monoclinic zirconium oxide (P2_1/c), F_O–Cl_O complex, charge 0, on the O site with 3 Zr at 2.05 to 2.16 Å, atom: Cl with 4 Zr at 2.46 to 3.13 Å, 1 F at 2.59 Å and 8 O at 2.72 to 3.06 Å, part of the defect | HSE06 ΔSCF on r2SCAN geometries (remark: such values missed their lab check, which had only other elements) | Cl 2p binding energy minus that of chlorine substituting for oxygen in charge state +1 -0.43 eV